Computed values

| Crystal | Case | Theory | Remark | Theoretical electronic gap between occupied and empty levels [eV] |
|---|---|---|---|---|
| SSeTi | two-dimensional (2D) nanosheet | HSE06 | doubtful: the step to a band edge, which was taken from another method's bands, may not hold here | 0.000 |